Computed values

Compound & Space group & System & Theory & Remark & Result \\
\hline
amorphous Si3N4 with surface densities of 4.3 NH2 and 4.3 NH per nm² & - & reaction N-H* + Ru(EtCp)(dmpd) → N-Ru(dmpd)* + EtCpH (Ru(EtCp)(dmpd) = (2,4-dimethylpentadienyl)(ethylcyclopentadienyl)ruthenium) at a full inhibitor layer of acetylacetone (enol) (bound by Hacac + NH2* → C5H7O2* + NH3; 3.4 per nm²), slab cell with a surface area of 1.16 nm² & rev-vdW-DF2//r²SCAN+rVV10 & not checked against measurements; from a constrained structure, not a true saddle; its edge-sharing tetrahedra may be unusually reactive; one patch of a glass that a learned potential made; the slab has a lower form & saddle-point energy relative to the isolated reactants 8.77 eV; barrier height measured from the adsorbed state 9.43 eV; shift of the transition-state energy by the inhibitor, inhibited less uninhibited surface, each at its best site 7.60 eV \\
gas-phase dissociation Si(OMe)3(OAc)⁺ → Si(OMe)2(OAc)⁺ + OCH3 & - & - & ωB97M-V//ωB97X-D3(BJ) & not checked against measurements & dissociation energy (T = 0 K) 1.08 eV \\
In-Ga-Zn oxide (amorphous, 1:1:2 metal atomic ratio) & - & O atom (of a hydroxyl; neighbours Zn at 2.01 Å (which has 4 O), Zn at 2.08 Å (5 O), In at 2.36 Å (6 O); H at 0.970 Å; 0.97 Å from the defect) at interstitial H (charge +1; as a hydroxyl; nearest metals Zn at 2.4 Å, Zn at 2.6 Å, Zn at 2.9 Å, In at 2.9 Å and In at 3.4 Å) & r²SCAN with a full core hole & such values missed their lab check; a learned potential made the glass & change in oxygen K-edge X-ray absorption onset energy from that of the same atom without the defect 1.71 eV; defect-induced shift of the same atom's O K-edge absorption centroid 0.84 eV \\
dititanium nitride (Ti2N) & P42/mnm & Pt diffusing by the vacancy mechanism, substitutional on the Ti site, paired with V_Ti & DFT (r2SCAN) & not checked against measurements; activation energies built on it missed their lab check & activation energy for migration within the (001) plane 2.24 eV; upper bound on the 3D migration barrier 2.26 eV; peak energy of the highest impurity–vacancy exchange step, measured from the most strongly bound impurity–vacancy pair 0.93 eV \\
rutile TiO2 codoped with 1 Sc_Ti and 1 F_O per 16 f.u. & - & energetically preferred among the configurations studied, no residual stress, space group No. 8 (Cm), a ≤ b (ideal rutile host axes), monodomain at 0 K with strain held fixed & r²SCAN+rVV10 with PBEsol's Born charges and ε∞ & this method missed its lab check; a very soft mode makes the permittivity uncertain along one axis; functionals disagree on how polar it is; the cell is polar, so this may be a frozen ferroelectric's response; undoped rutile TiO2 comes out much too soft & directionally averaged static relative permittivity ε_r 468; static κ along the a axis 393; static permittivity in the b direction 393; static dielectric tensor component ε_cc 620 \\
wurtzite AlN & P63mc & Ni on Al's site, neutral, 3 unpaired electrons, 1e20 defects/cm³ & HSE06 (partly with r²SCAN force constants) + T-matrix and Boltzmann transport & the same calculation in r2SCAN missed its lab check; leaves out scattering by the defect's spin or reorientation & average phonon-defect scattering rate at 2 THz due to force-constant changes only 0.052 ns⁻¹; average phonon-defect scattering rate at 3 THz due to force-constant changes only 0.25 ns⁻¹; average phonon-defect scattering rate at 4 THz due to force-constant changes only 0.75 ns⁻¹; average phonon-defect scattering rate at 6 THz due to force-constant changes only 4.7 ns⁻¹; average phonon-defect scattering rate at 8 THz due to force-constant changes only 26 ns⁻¹; average phonon-defect scattering rate at 12 THz due to force-constant changes only 24 ns⁻¹ \\
Rh2B & Pnma & - & RPBE//rev-vdW-DF2 & not checked against measurements & Gibbs formation energy at 200 °C, harmonic phonons -0.248 eV/atom; Gibbs formation energy at 300 °C, harmonic phonons -0.253 eV/atom; Gibbs formation energy at 400 °C, harmonic phonons -0.259 eV/atom \\
amorphous Al2O3 with 7.2 OH per nm² & - & reaction [C2H5O]* + Ru(tmm)(CO)3 → [C2H5O]Ru(tmm)(CO)2* + CO (Ru(tmm)(CO)3 = tricarbonyl(trimethylenemethane)ruthenium) at a full inhibitor layer of ethanol (bound by EtOH + OH* → C2H5O* + H2O; 5.4 per nm²), 1.11 nm² cell, gas at 10 Pa & transition-state theory on ωB97M-V//r²SCAN+rVV10 & not checked against measurements; one patch of a glass that a learned potential made; the slab has a lower form; with estimated vibrations & log10(r_net / s⁻¹) per site at 150 °C, competing reactions neglected -17.2; log10(r_net / s⁻¹) per site at 250 °C, competing reactions neglected -14.2; log10(r_net / s⁻¹) per site at 350 °C, competing reactions neglected -12.2 \\
gas-phase reaction SiCl3(NSi2H6) → SiCl3 + NSi2H6 & - & NSi2H6: disilylamido & CCSD(T)//PBE0-D3(BJ) & not checked against measurements & ΔH_diss(298 K) of the bond 490.4 kJ mol⁻¹ \\
the gas-phase reaction [InH2(vinyl)]2 → 2 InH2(vinyl) & - & - & a collision-limit estimate on ωB97M-V//PBE0-D3(BJ) & not checked against measurements & upper-limit estimate of log10(k_∞ / s⁻¹) at T = 200 °C 10.0; upper-limit estimate of log10(k_∞ / s⁻¹) at T = 300 °C 11.6; upper-limit estimate of log10(k_∞ / s⁻¹) at T = 400 °C 12.8 \\
bare Mo(110) & - & reaction ZnEt2 → ZnEt* + Et* (ZnEt2 = diethylzinc), 1.12 nm² cell & r²SCAN+rVV10 & the saddle may be that of another motion & transition-state Bader charge of the reacting Mo atom 0.23 e; transition-state Bader charge of the reacting Zn atom 0.35 e; transition-state Bader charge of the reacting C atom -0.37 e \\
two-atom system of uncharged Br and I in free space & - & energy: CM frame, scattering: classical, potential: repulsive part, state: lowest found & scalar-relativistic ωB97M-V & not checked against measurements & momentum-transfer cross section at 100 eV 5.36 Å²; momentum-transfer cross section at 300 eV 3.31 Å²; momentum-transfer cross section at 1000 eV 1.81 Å²; momentum-transfer cross section at 3000 eV 0.944 Å² \\
Sb in place of one Si atom 4.6 Å below the Si-terminated NiSi2(111) surface & - & - & rev-vdW-DF2 & - & signed vertical distance of Sb above the clean slab's top atoms -4.54 Å; off-site relaxation distance of antimony 0.07 Å; shortest Sb–Ni distance 2.48 Å; shortest Sb–Si distance 2.81 Å; QTAIM charge of Sb 0.31 e; maximum displacement of the host atoms 0.20 Å \\
bare monoclinic WO3(001) & - & ordered monolayer of the amine C4H11N (R-NH2 → RNH2*, R = butyl), 1.84 molecules per nm², 1 per cell & optB88-vdW on rev-vdW-DF2 geometries & this kind of calculation missed its lab check; such changes were mostly too negative & Φ_coated − Φ_uncoated (step in E_vac at zero band bending) -1.33 eV \\
gas-phase formation of Ti(SiHCl2)F3 and HF from TiF4 and SiH2Cl2 by silylation & - & - & CCSD(T)//ωB97X-D3(BJ) & not checked against measurements; its basis overbinds saddles with such heavy atoms, so the barrier is probably too low & activation enthalpy ΔH‡ at 298 K for the singlet pathway from isolated reactants 218.3 kJ mol⁻¹ \\
In-Ga-Zn oxide (amorphous, 4:1:1 metal atomic ratio) & - & In atom (neighbours O at 2.10, 2.14, 2.18, 2.21 and 2.23 Å; H at 2.05 Å; nearest metal In at 3.21 Å; 2.05 Å from the defect) at an O vacancy holding two H (charge +2; as one H on metal and a hydroxyl; the missing O was bonded to 3 In and 1 Ga; nearest metals In at 2.2 Å, In at 2.2 Å, In at 2.3 Å, Ga at 2.4 Å and In at 3.1 Å) & HSE06 ΔSCF on r²SCAN geometries & not checked against measurements; a learned potential made the glass; without the cell's charged background, about 0.2 eV higher per unit of positive charge & In 3d binding energy relative to the average for indium in the defect-free film -0.03 eV \\